Relaxed structures from a DFT study of an adatom of Pd on free-standing monolayer 1T-SnS2

They can include metastable forms and reference structures, such as a clean host or a free molecule. Learned potentials proposed many of the starting structures, and made any amorphous part.

A slab (PdS72Sn36, charge -1, net moment 1 μB), relaxed in HSE06:
109
Lattice="21.9573 0 0 -10.9787 19.0156 0 0 0 19" pbc="T T F"
S 1.967 1.135 7.846
S 9.157 1.064 7.931
S 12.807 1.064 7.937
S 19.989 1.134 7.854
S 7.31 4.22 7.943
S 10.982 4.214 7.933
S -1.821 7.406 7.929
S 1.823 7.407 7.927
S 5.501 7.397 7.93
S 9.141 7.402 7.933
S 12.821 7.401 7.935
S 16.459 7.395 7.934
S -3.66 10.563 7.914
S 0.002 10.559 7.909
S 3.663 10.566 7.916
S 7.326 10.558 7.937
S 14.634 10.556 7.934
S -5.475 13.734 7.929
S -1.833 13.737 7.909
S 1.838 13.738 7.914
S 5.478 13.736 7.939
S 10.978 16.743 7.854
S -3.652 16.89 7.928
S 0.004 16.904 7.917
S 3.657 16.89 7.939
S 16.492 1.049 7.988
S 5.468 1.05 7.975
S 3.644 4.209 7.975
S 14.652 4.218 7.951
S 18.314 4.208 7.983
S 0 4.251 7.973
S 10.98 10.579 7.951
S 9.156 13.756 7.988
S 12.802 13.755 7.983
S -7.297 16.889 7.973
S 7.298 16.89 7.985
Sn 0.001 0 8.7
Sn 10.98 -0.001 9.378
Sn 5.488 3.168 9.417
Sn 9.15 3.171 9.387
Sn 12.81 3.171 9.393
Sn 16.472 3.168 9.428
Sn 7.322 6.337 9.387
Sn 10.98 6.339 9.383
Sn 14.639 6.337 9.392
Sn -3.66 6.358 9.401
Sn 0.002 6.369 9.401
Sn 3.663 6.358 9.395
Sn -5.487 9.508 9.377
Sn -1.829 9.516 9.366
Sn 1.832 9.516 9.366
Sn 5.49 9.508 9.378
Sn 9.152 9.507 9.393
Sn 12.808 9.507 9.392
Sn -7.302 12.665 9.401
Sn -3.652 12.672 9.366
Sn 0.001 12.677 9.358
Sn 3.655 12.672 9.373
Sn 7.304 12.665 9.408
Sn 10.98 12.68 9.428
Sn -5.462 15.831 9.401
Sn -1.821 15.843 9.367
Sn 1.824 15.843 9.373
Sn 5.465 15.831 9.414
Sn -3.64 19.008 9.395
Sn 3.643 19.007 9.408
Sn -1.817 3.22 9.474
Sn 1.82 3.22 9.468
Sn -9.098 15.831 9.474
Sn 9.101 15.831 9.481
Sn -7.28 18.981 9.468
Sn 7.283 18.98 9.481
S 7.331 2.123 10.849
S 10.978 2.112 10.835
S 5.504 5.286 10.849
S 9.144 5.279 10.837
S 12.814 5.28 10.841
S -3.662 8.484 10.834
S 0.002 8.484 10.83
S 3.665 8.481 10.832
S 7.318 8.45 10.835
S 10.98 8.456 10.841
S 14.642 8.453 10.836
S -5.462 11.601 10.834
S -1.831 11.619 10.817
S 1.832 11.618 10.82
S 5.465 11.599 10.839
S -3.63 14.774 10.831
S 0 14.792 10.82
S 3.631 14.772 10.84
S -1.8 17.948 10.833
S 1.799 17.947 10.839
S 3.651 2.107 10.871
S 14.628 2.124 10.86
S 18.311 2.109 10.881
S 16.456 5.288 10.857
S -1.838 5.363 10.875
S 1.843 5.362 10.871
S 9.154 11.605 10.86
S 12.808 11.606 10.857
S -7.253 14.741 10.875
S 7.257 14.74 10.885
S 10.982 14.802 10.881
S -5.413 17.93 10.871
S 5.416 17.929 10.885
S 0.004 2.35 10.958
S -8.941 17.843 10.958
S 8.946 17.841 10.968
Pd 0.001 0 11.154
